Calculated properties

PBEsol (partly with r2SCAN force constants) + T-matrix and Boltzmann transport run on wurtzite GaN [#186], interstitial H, charge -1, no free-carrier scattering, 1e20 defects/cm³, 300 K, relaxation-time approximation (remark: the same calculation in r2SCAN missed its lab check on dopants that give free carriers; the defect's scattering is probably a little low) finished: phonon frequency at 50% thermal conductivity accumulation = 2.5 THz, phonon mean free path Λ corresponding to a normalized cumulative thermal conductivity of 50% = 510 nm
r2SCAN + T-matrix and Boltzmann transport run on ZnInGaO4 [R3m], Ti on Ga's site, ordered model, charge +1, no free-carrier scattering, 1e20 defects/cm³, 300 K, relaxation-time approximation (remark: this method missed its lab check on dopants that give free carriers; the defect's scattering is probably a little low; the real, disordered material conducts heat much less well) finished: phonon frequency at 50% thermal conductivity accumulation = 1.7 THz, phonon mean free path Λ corresponding to a normalized cumulative thermal conductivity of 50% = 180 nm
r2SCAN + T-matrix and Boltzmann transport run on cassiterite (SnO2), In at the Sn position, charge -1, no free-carrier scattering, 1e20 defects/cm³, 300 K, relaxation-time approximation (remark: this method missed its lab check on dopants that give free carriers; the defect's scattering is probably a little low) finished: phonon frequency at 50% thermal conductivity accumulation = 2.9 THz, phonon mean free path Λ corresponding to a normalized cumulative thermal conductivity of 50% = 81 nm
r2SCAN + T-matrix and Boltzmann transport run on zinc-blende InP, C at the P position, charge -1, no free-carrier scattering, 1e20 defects/cm³, 300 K, relaxation-time approximation (remark: this method missed its lab check on dopants that give free carriers; the defect's scattering is probably a little low) finished: phonon frequency at 50% thermal conductivity accumulation = 1.3 THz, phonon mean free path Λ corresponding to a normalized cumulative thermal conductivity of 50% = 620 nm
HSE06 (partly with r2SCAN force constants) + T-matrix and Boltzmann transport run on cubic diamond (C), substitutional Sn, neutral, 1e20 defects/cm³, 300 K, relaxation-time approximation (remark: the same calculation in r2SCAN missed its lab check; from a small supercell, whose images affect the defect strongly) finished: phonon frequency at 50% thermal conductivity accumulation = 12 THz, phonon mean free path Λ corresponding to a normalized cumulative thermal conductivity of 50% = 130 nm
r2SCAN + T-matrix and Boltzmann transport run on w-AlN, Na at the Al position, charge -2, no free-carrier scattering, 1e20 defects/cm³, 300 K, relaxation-time approximation (remark: this method missed its lab check on dopants that give free carriers; the defect's scattering is probably a little low) finished: phonon frequency at 50% thermal conductivity accumulation = 3.3 THz, phonon mean free path Λ corresponding to a normalized cumulative thermal conductivity of 50% = 570 nm
r2SCAN + T-matrix and Boltzmann transport run on monoclinic HfO2 [#14], P at the O position, threefold O site, charge +5, P relaxed off the site, like an interstitial beside a vacancy, no free-carrier scattering, 1e20 defects/cm³, 300 K, relaxation-time approximation (remark: this method missed its lab check on dopants that give free carriers; the defect's scattering is probably a little low; the host's anharmonic force constants fit less well than usual) finished: phonon frequency at 50% thermal conductivity accumulation = 2.0 THz, phonon mean free path Λ corresponding to a normalized cumulative thermal conductivity of 50% = 34 nm
PBEsol (partly with r2SCAN force constants) + T-matrix and Boltzmann transport run on ZB GaAs, B at the As position, charge -2, no free-carrier scattering, 1e20 defects/cm³, 300 K, relaxation-time approximation (remark: the same calculation in r2SCAN missed its lab check on dopants that give free carriers; the defect's scattering is probably a little low) finished: phonon frequency at 50% thermal conductivity accumulation = 1.4 THz, phonon mean free path Λ corresponding to a normalized cumulative thermal conductivity of 50% = 260 nm
r2SCAN + T-matrix and Boltzmann transport run on diamond cubic Si, interstitial Mg, charge +2, no free-carrier scattering, 1e20 defects/cm³, 300 K, relaxation-time approximation (remark: this method missed its lab check on dopants that give free carriers) finished: phonon frequency at 50% thermal conductivity accumulation = 2.0 THz, phonon mean free path Λ corresponding to a normalized cumulative thermal conductivity of 50% = 1100 nm
HSE06 (partly with r2SCAN force constants) + T-matrix and Boltzmann transport run on c-In2O3, La at the In position, C2-symmetric In site, neutral, 1e20 defects/cm³, 300 K, relaxation-time approximation (remark: the same calculation in r2SCAN missed its lab check) finished: phonon frequency at 50% thermal conductivity accumulation = 1.4 THz, phonon mean free path Λ corresponding to a normalized cumulative thermal conductivity of 50% = 110 nm
HSE06 (partly with r2SCAN force constants) + T-matrix and Boltzmann transport run on 4H-SiC [P63mc], Bi on C's site, 4H polytype, hexagonal (h) C site, charge +1, no free-carrier scattering, 1e20 defects/cm³, 300 K, relaxation-time approximation (remark: the same calculation in r2SCAN missed its lab check on dopants that give free carriers; the defect's scattering is probably a little low; from a small supercell, whose images affect the defect strongly) finished: phonon frequency at 50% thermal conductivity accumulation = 5.8 THz, phonon mean free path Λ corresponding to a normalized cumulative thermal conductivity of 50% = 100 nm
PBEsol (partly with r2SCAN force constants) + T-matrix and Boltzmann transport run on periclase (MgO), Ba at the Mg position, neutral, 1e20 defects/cm³, 300 K, relaxation-time approximation (remark: the same calculation in r2SCAN missed its lab check) finished: phonon frequency at 50% thermal conductivity accumulation = 6.3 THz, phonon mean free path Λ corresponding to a normalized cumulative thermal conductivity of 50% = 19 nm
HSE06 (partly with r2SCAN force constants) + T-matrix and Boltzmann transport run on zinc-blende Ge0.5Si0.5, Cu at the Ge position, ordered model, charge -1, no free-carrier scattering, 1e20 defects/cm³, 300 K, relaxation-time approximation (remark: the same calculation in r2SCAN missed its lab check on dopants that give free carriers; rough, as its electronic state depends on the k-points; the real, disordered material conducts heat much less well; the force constants are rough) finished: phonon frequency at 50% thermal conductivity accumulation = 2.7 THz, phonon mean free path Λ corresponding to a normalized cumulative thermal conductivity of 50% = 83 nm
r2SCAN + T-matrix and Boltzmann transport run on alpha-Al2O3, Nb at the Al position, charge +2, no free-carrier scattering, 1e20 defects/cm³, 300 K, relaxation-time approximation (remark: this method missed its lab check on dopants that give free carriers; the defect's scattering is probably a little low; may not be converged in the phonon mesh) finished: phonon frequency at 50% thermal conductivity accumulation = 4.1 THz, phonon mean free path Λ corresponding to a normalized cumulative thermal conductivity of 50% = 44 nm
r2SCAN + Boltzmann transport (3- and 4-phonon and isotope scattering) run on beta-Si3N4, 300 K, relaxation-time approximation (remark: this method makes the pure crystal's conductivity far too high) finished: phonon frequency at 10% thermal conductivity accumulation = 1.8 THz, phonon frequency at 50% thermal conductivity accumulation = 5.0 THz, phonon frequency at 90% thermal conductivity accumulation = 11 THz
r2SCAN + T-matrix and Boltzmann transport run on wurtzite ZnO [P63mc], interstitial Cu, charge +1, no free-carrier scattering, 1e20 defects/cm³, 300 K, relaxation-time approximation (remark: this method missed its lab check on dopants that give free carriers; the defect's scattering is probably a little low) finished: phonon frequency at 50% thermal conductivity accumulation = 2.3 THz, phonon mean free path Λ corresponding to a normalized cumulative thermal conductivity of 50% = 45 nm
PBEsol (partly with r2SCAN force constants) + T-matrix and Boltzmann transport run on cubic BAs, interstitial Li, charge +1, no free-carrier scattering, 1e20 defects/cm³, 300 K, relaxation-time approximation (remark: the same calculation in r2SCAN missed its lab check on dopants that give free carriers) finished: phonon frequency at 50% thermal conductivity accumulation = 4.0 THz, phonon mean free path Λ corresponding to a normalized cumulative thermal conductivity of 50% = 390 nm
PBEsol (partly with r2SCAN force constants) + T-matrix and Boltzmann transport run on cubic AlAs, Sn at the Al position, charge +1, no free-carrier scattering, 1e20 defects/cm³, 300 K, relaxation-time approximation (remark: the same calculation in r2SCAN missed its lab check on dopants that give free carriers; the defect's scattering is probably a little low) finished: phonon frequency at 50% thermal conductivity accumulation = 1.7 THz, phonon mean free path Λ corresponding to a normalized cumulative thermal conductivity of 50% = 120 nm
PBEsol (partly with r2SCAN force constants) + T-matrix and Boltzmann transport run on BN [#216], P at the B position, charge +1, 1 unpaired electron, no free-carrier scattering, 1e20 defects/cm³, 300 K, relaxation-time approximation (remark: the same calculation in r2SCAN missed its lab check on dopants that give free carriers; the defect's scattering is probably a little low; leaves out scattering by the defect's spin or reorientation) finished: phonon frequency at 50% thermal conductivity accumulation = 7.0 THz, phonon mean free path Λ corresponding to a normalized cumulative thermal conductivity of 50% = 440 nm
r2SCAN + T-matrix and Boltzmann transport run on wurtzite BeO [#186], Ga at the Be position, charge +1, no free-carrier scattering, 1e20 defects/cm³, 300 K, relaxation-time approximation (remark: this method missed its lab check on dopants that give free carriers; the defect's scattering is probably a little low) finished: phonon frequency at 50% thermal conductivity accumulation = 11 THz, phonon mean free path Λ corresponding to a normalized cumulative thermal conductivity of 50% = 44 nm
PBEsol (partly with r2SCAN force constants) + T-matrix and Boltzmann transport run on rutile GeO2 [#136], In at the Ge position, charge -1, no free-carrier scattering, 1e20 defects/cm³, 300 K, relaxation-time approximation (remark: the same calculation in r2SCAN missed its lab check on dopants that give free carriers; the defect's scattering is probably a little low) finished: phonon frequency at 50% thermal conductivity accumulation = 3.8 THz, phonon mean free path Λ corresponding to a normalized cumulative thermal conductivity of 50% = 51 nm
r2SCAN + T-matrix and Boltzmann transport run on diamond-cubic Ge, interstitial As, charge -1, no free-carrier scattering, 1e20 defects/cm³, 300 K, relaxation-time approximation (remark: this method missed its lab check on dopants that give free carriers; rough, as an atom is too loosely held to be harmonic) finished: phonon frequency at 50% thermal conductivity accumulation = 0.86 THz, phonon mean free path Λ corresponding to a normalized cumulative thermal conductivity of 50% = 870 nm
r2SCAN + T-matrix and Boltzmann transport run on monoclinic ZrO2 [#14], H at the O position, threefold O site, charge +1, no free-carrier scattering, 1e20 defects/cm³, 300 K, relaxation-time approximation (remark: this method missed its lab check on dopants that give free carriers; the defect's scattering is probably a little low; the host's anharmonic force constants fit less well than usual) finished: phonon frequency at 50% thermal conductivity accumulation = 2.8 THz, phonon mean free path Λ corresponding to a normalized cumulative thermal conductivity of 50% = 26 nm
PBEsol (partly with r2SCAN force constants) + Boltzmann transport (3- and 4-phonon and isotope scattering) run on cubic ZnTe, 300 K, relaxation-time approximation finished: phonon frequency at 10% thermal conductivity accumulation = 0.55 THz, phonon frequency at 50% thermal conductivity accumulation = 0.90 THz, phonon frequency at 90% thermal conductivity accumulation = 2.1 THz